Calculated properties

Au3 Cu2 In3 Pd1(101̄0) surface (No. 189), film 6.6 angstroms in thickness
functional: PBEsol
surface formation energy: 1.1 J/m2

Al1 La3 Mg1(001) surface (No. 63), film 10.9 angstroms in thickness
functional: r²SCAN
surface formation energy: 0.8 J/m2

VCrRuGa (F-43m), (110) surface, 4.2 Å film
functional: SCAN+rVV10
remark: doubtful: it includes the strain energy of another functional's geometry
surface formation energy: 2.4 J/m2

Al2 Co3 Cu1(112̄0) surface (No. 156), film 6.5 angstroms in thickness
functional: EAM (force field)
surface formation energy: 1.7 J/m2

Ag1 Mg3 Sr4(110) surface (No. 123), film 5.7 angstroms in thickness
functional: PBEsol
surface formation energy: 0.5 J/m2

Rh1 Ta2(100) surface (No. 140), film 12.5 angstroms in thickness
functional: optB88-vdW
remark: doubtful: it includes the strain energy of another functional's geometry
surface formation energy: 2.8 J/m2

Br5 Fr4 Rb1(100) surface (No. 71), film 7.7 angstroms in thickness
functional: PET-MAD-S 1.6 (machine-learned potential)
surface formation energy: 0.2 J/m2

WV2O6 (P42/mnm), (001) surface, 12.9 Å film
functional: HSE06
remark: doubtful: it includes the strain energy of another functional's geometry
surface formation energy: 1.5 J/m2

Co3PtNi3 (P63/m), (0001) surface, 10.2 Å film
functional: HSE06
remark: doubtful: it includes the strain energy of another functional's geometry
surface formation energy: 1.3 J/m2

Cu2 Rh1 Ti1(100) surface (No. 139), film 3.6 angstroms in thickness
functional: MACE-MPA-0 (machine-learned potential)
surface formation energy: 1.7 J/m2

Rh3 Si1(101) surface (No. 140), film 6.5 angstroms in thickness
functional: MACE-MPA-0 (machine-learned potential)
surface formation energy: 2.0 J/m2

H1 N1 Sr1(001) surface (No. 63), film 13.6 angstroms in thickness
functional: r²SCAN
surface formation energy: 0.4 J/m2

Al1 Pd1 Zr2(110) surface (No. 123), film 8.5 angstroms in thickness
functional: HSE06
remark: doubtful: it includes the strain energy of another functional's geometry
surface formation energy: 1.6 J/m2

Ru (R-3m), (0001) surface, 10.7 Å film
functional: HISS
remark: doubtful: it includes the strain energy of another functional's geometry
surface formation energy: 3.0 J/m2

Fe2PtPdNi2 (P4/mmm), (110) surface, 3.7 Å film
functional: r²SCAN
surface formation energy: 2.1 J/m2

Pd(111) surface (No. 225), film 13.4 angstroms in thickness
functional: PBEsol
surface formation energy: 1.7 J/m2
lab value: Pd (fcc, Fm-3m): mean surface energy = 2.1 J/m²

Y2IrSi (Amm2), (010) surface, 6.2 Å film
functional: PET-OMat-S (machine-learned potential)
surface formation energy: 1.2 J/m2

TiNbSb (P4/nmm), (100) surface, 8.8 Å film
functional: r²SCAN
surface formation energy: 1.8 J/m2

As1 Na1 S2(001) surface (No. 15), film 13.7 angstroms in thickness
functional: HSE06
surface formation energy: 0.1 J/m2

Co3 Ni3 W2(101̄0) surface (No. 155), film 7.7 angstroms in thickness
functional: WC
remark: doubtful: it includes the strain energy of another functional's geometry
surface formation energy: 3.3 J/m2

LiCeSn2 (Cmcm), (001) surface, 6.8 Å film
functional: PBEsol
surface formation energy: 0.8 J/m2

Cr1 V3(110) surface (No. 123), film 6.2 angstroms in thickness
functional: HSE06
remark: doubtful: it includes the strain energy of another functional's geometry
surface formation energy: 3.0 J/m2

Mo1 Pd2(100) surface (No. 63), film 16.4 angstroms in thickness
functional: HSE06
remark: doubtful: it includes the strain energy of another functional's geometry
surface formation energy: 2.3 J/m2

Ti3B3N (Cmcm), (001) surface, 4.5 Å film
functional: r²SCAN
surface formation energy: 3.4 J/m2

IrPdSi2 (P21/m), (010) surface, 3.5 Å film
functional: PET-OMat-S (machine-learned potential)
surface formation energy: 1.5 J/m2

As2 La1 Mg2(112̄0) surface (No. 164), film 10.9 angstroms in thickness
functional: LDA
remark: doubtful: it includes the strain energy of another functional's geometry
surface formation energy: 1.0 J/m2

Ag1 Au3 Sc2(110) surface (No. 99), film 5.0 angstroms in thickness
functional: PET-OMAD-S (machine-learned potential)
surface formation energy: 1.2 J/m2

ordered YTe₀.₅S₀.₅(112̄0) surface (No. 194), film 4.0 angstroms in thickness
functional: r²SCAN
surface formation energy: 0.8 J/m2

Hf3 Ru1 Zn2(110) surface (No. 123), film 9.1 angstroms in thickness
functional: HSE06
remark: doubtful: it includes the strain energy of another functional's geometry
surface formation energy: 2.0 J/m2

Hf2 Sc1 Zn9(100) surface (No. 12), film 8.4 angstroms in thickness
functional: PBEsol
surface formation energy: 1.6 J/m2

Ni6 Ti7(101̄1) surface (No. 166), film 8.2 angstroms in thickness
functional: HISS
remark: doubtful: it includes the strain energy of another functional's geometry
surface formation energy: 2.4 J/m2

Cu4 Pd1 Pt5(110) surface (No. 123), film 7.7 angstroms in thickness
functional: optB88-vdW
remark: doubtful: it includes the strain energy of another functional's geometry
surface formation energy: 1.9 J/m2